DFT results

K₂PbGeBr₆ (space group R3)
functional: r²SCAN+rVV10
electron density of states mass: 1.3 m_e
effective density of conduction states at 300 K: 3.6e+19 per cm³
distance to the next conduction band: 0.00 eV
hole mass: 0.28 m_e
hole density of states mass: 0.27 m_e
effective density of valence states at 300 K: 3.5e+18 per cm³

YNi₂Ga (space group P6₃/mmc)
functional: r2SCAN meta-GGA
elastic constant (C11): 207 GPa
elastic constant (C12): 95.3 GPa
elastic constant (C13): 56.0 GPa
elastic constant (C33): 127 GPa
elastic constant (C44): 35.0 GPa

K₂LiMgCl₅ (space group Cmc2₁)
functional: r²SCAN+rVV10
electron density of states mass: 0.44 m_e
effective density of conduction states at 300 K: 7.2e+18 per cm³
distance to the next conduction band: 0.73 eV
hole mass: 3.3 m_e
hole density of states mass: 6.9 m_e
effective density of valence states at 300 K: 4.6e+20 per cm³

TiAgAl₂ (space group P4/mmm)
functional: r2SCAN meta-GGA
permittivity at 633 nm (ε1): 5.9
permittivity at 633 nm (ε2): 16